Simulation summary

Calculations on O replacing N complexed with a vacant B site (ON–VB) in h-boron nitride (charge state 0, total spin S = 1, near-C₂ᵥ symmetry, experimental lattice constants) with HSE06 yield a total net spin on boron atoms of 0.04 electrons, a total net spin on nitrogen atoms of 1.92 electrons and a total net spin on oxygen atoms of 0.04 electrons.